- tetragonal BiYSr<sub>4</sub>Se<sub>4</sub> in I4/m, No. 87: r2SCAN meta-GGA magnetic moment per atom 0.00 Bohr magnetons per atom
- monoclinic ReMo<sub>7</sub>W in C2/m, No. 12: r2SCAN meta-GGA magnetic moment per atom 0.00 Bohr magnetons per atom
- triclinic Al<sub>4</sub>O<sub>11</sub>As<sub>2</sub> in P-1, No. 2: r2SCAN meta-GGA magnetic moment per atom 0.00 Bohr magnetons per atom
- LuFe2SiC in Cmcm: r2SCAN meta-GGA magnetic moment per atom 0.00 Bohr magnetons per atom